* CrSnInCl<sub>6</sub> (space group P3): rVV10 (remark: without LO-TO splitting) highest Γ-point phonon frequency 307 1/cm
* Co<sub>2</sub>FeGe<sub>4</sub> (space group C2/m): MACE-MPA-0 (machine-learned potential) (remark: without LO-TO splitting) highest Γ-point phonon frequency 290 1/cm